Simulation summary

According to GGA-PBE, rhombohedral FeF3 has a total magnetic moment per atom of 0.00 Bohr magnetons per atom. According to r²SCAN, rhombohedral LuTi3(BO3)4 (No. 155) has a total magnetic moment per atom of 0.15 Bohr magnetons per atom.